First-principles data

olivine-type LiMgAsO$_4$ by r²SCAN+U => relative weight of four-phonon processes in the scattering of heat-conducting phonons at 300 K (r2SCAN+U Boltzmann transport) 15.3 %
LaCu$_3$Cr$_4$O$_{12}$ (Im-3, no. 204) by r²SCAN+U => relative weight of four-phonon processes in the scattering of heat-conducting phonons at 300 K (r2SCAN+U Boltzmann transport) 2.4 %
Cd$_2$Mn$_3$O$_8$ (C2/m, no. 12), temperature: 300 by r²SCAN+U => relative weight of four-phonon processes in the scattering of heat-conducting phonons at 300 K (r2SCAN+U Boltzmann transport) 4.7 %, mean free path at which the normalized cumulative κ$_{ph}$ reaches 0.5 at 300 K in r²SCAN+U BTE calculations 59.9 nm
ZnPt$_3$O$_6$ (Cmmm, no. 65) by r²SCAN+U => relative weight of four-phonon processes in the scattering of heat-conducting phonons at 300 K (r2SCAN+U Boltzmann transport) 10.9 %, relative increase in r²SCAN+U κ$_{ph}$ at T = 300 K with isotope scattering switched off 1.58 %